DFT results

Q: What does r2SCAN give for La$_{5}$Zn$_{2}$Ge in I4/mcm, No. 140?
A: The magnetic moment per atom is 0.08 μ_B/atom.

Task: estimate the r2SCAN+U result for LuPuO4 in P4/mmm.
Answer: magnetic moment per atom 0.50 μ_B/atom